Calculated properties

DFT (PBEsol) gives Mo2ZnO4 (Fd-3m, no. 227) an electronic DOS in a window of about ±0.4 eV centered on the Fermi energy of 0.490 states/eV per atom. DFT (r2SCAN) gives TiNbCu4Al2 (P4/mmm, no. 123) an electronic DOS in a window of about ±0.4 eV centered on the Fermi energy of 0.499 states/eV per atom, a spin polarization near E_F of 3.85 % and a largest local magnetic moment (spin contribution) of 0.732 μ_B. rev-vdW-DF2 predicts that Ge3In2Te6 (R-3m) has an electronic DOS in a window of about ±0.4 eV centered on the Fermi energy of 0.325 states/eV per atom. TASK predicts that Ta4WCr3N4 (Amm2) has an electronic DOS in a window of about ±0.4 eV centered on the Fermi energy of 0.300 states/eV per atom.